We ran PBE+U on K4Na2Ni2O5 (P42/mnm) and found that its lattice parameter along the a axis is 6.590 Å and its lattice constant c is 10.83 Å.

In the lab, La (Im-3m) shows a = 4.26 Å (γ, bcc, above 865 C) and a density of 5970 kg/m³ (γ, bcc, high-temperature phase, stable above 868 C). When gamma-La is calculated with r2SCAN, the lattice parameter along the a axis is 4.256 Å, the D$_{calc}$ is 5.984 g/cm^3, the ⟨d$_{NN}$⟩ is 3.686 Å, the shortest La–neighbor distance in the first coordination shell is 3.686 Å and the d$_{max}$ from La to its first coordination shell is 3.686 Å.

We ran PBE on ordered HgS$_{0.5}$Se$_{0.5}$ (P3m1, #156) ((0001)-plane biaxial strain: +2.4%) and found that its lattice parameter along the a axis is 4.432 Å, its lattice constant c is 20.85 Å, its D$_{calc}$ is 7.195 g/cm^3, its ⟨d$_{NN}$⟩ is 2.650 Å, its shortest Hg–neighbor distance in the first coordination shell is 2.602 Å and its d$_{max}$ from Hg to its first coordination shell is 2.725 Å.

When O$_{10}$Ta$_3$V (Amm2, #38) is calculated with PBE, the lattice parameter along the a axis is 7.077 Å, the length of lattice vector b is 7.107 Å, the lattice constant c is 9.347 Å, the D$_{calc}$ is 5.325 g/cm^3, the ⟨d$_{NN}$⟩ is 1.831 Å and the shortest V–neighbor distance in the first coordination shell is 1.737 Å.